Task: estimate the DFT (r2SCAN) result for a (001)-oriented BeCu2GeS4 surface [No. 121].
Answer: ionization potential (IP) 4.7 eV

Q: What does DFT (r2SCAN) give for a (0001)-oriented α-Al2O3 surface?
A: The ionization potential (IP) is 6.6 eV.

Task: estimate the DFT (r2SCAN) result for the (101) surface of Y8Pt8O27 [C2].
Answer: ionization potential (IP) 5.0 eV

Q: What does r2SCAN+rVV10 give for a (0001)-oriented BiGeTe3 surface [No. 148]?
A: The ionization potential (IP) is 5.2 eV.

Task: estimate the DFT (r2SCAN) result for a (110)-oriented AlLaO6SrTi surface [No. 216].
Answer: ionization potential (IP) 6.5 eV

Q: What does DFT (r2SCAN) give for the (001) surface of YTa2O5N [P21]?
A: The ionization potential (IP) is 5.5 eV.

Task: estimate the r2SCAN+rVV10 result for a (110)-oriented Cs2HgSiTe4 surface [No. 121].
Answer: ionization potential (IP) 3.2 eV

Q: What does r2SCAN+rVV10 give for a (11-20)-oriented Al3Sb4 surface [No. 160]?
A: The ionization potential (IP) is 4.6 eV.

Q: What does DFT (r2SCAN) give for the (010) surface of CaTa2O6 [Pbcn]?
A: The ionization potential (IP) is 7.5 eV.

Task: estimate the DFT (r2SCAN) result for a (100)-oriented O4Rb4Sn surface [No. 142].
Answer: ionization potential (IP) 3.0 eV

Task: estimate the r2SCAN+rVV10 result for the (210) surface of Zn2SiO4-III [Pnma].
Answer: ionization potential (IP) 7.3 eV

Task: estimate the r2SCAN+rVV10 result for a (01-12)-oriented IrRhS3 surface [No. 148].
Answer: ionization potential (IP) 5.5 eV